An In atom (bonded to 5 O; 3.53 Å from the defect) at interstitial H (charge +1; as a hydroxyl; nearest metals Zn at 2.2 Å, Zn at 2.4 Å, In at 2.5 Å, Ga at 2.7 Å and Ga at 2.8 Å) in InGaZnO4 with an amorphous structure was studied in LAK on r2SCAN geometries (remark: such values missed their lab check, which had only other elements; a learned potential made the glass), where its ¹¹⁵In quadrupolar coupling constant C_Q equals -266 MHz.